First-principles data

## a free-standing (111) film of 3 cation layers cut from monoclinic (P21/c) HfO2, in-plane lattice relaxed, with areas as cut, bare
HSE06 on r2SCAN+rVV10 geometries results
remark: not checked against measurements; the k-mesh can miss a band edge
mean ionization potential (IP) of the top and bottom surfaces: 7.98 eV
mean electron affinity of the two faces: 2.18 eV
calculated E_g (counting any surface states): 5.80 eV